DFT results

## H/Cu(111) at a coverage of 6.1 atoms/nm², recoil ejection of CuH from the surface, CuH kicked as a unit along the outward surface normal, shared ligands included, bound by 9 Cu-Cu, 1 Cu-H and 2 H-Cu bonds, Cu 0.94 Å below the topmost atom, 0.66 nm² supercell, T = 0 K
r2SCAN results
average Cu–Cu bond distance to the substrate before the kick: 2.55 Å
d(Cu–H) for the bond to the surface before the kick: 1.72 Å
mean length of its H-Cu bonds to the surface before the kick: 1.72 Å
Cu-H bond distance internal to the group, pre-kick: 1.73 Å
initial net Bader charge of the group: -0.10 e
QTAIM charge of the kicked Cu atom prior to the kick: 0.17 e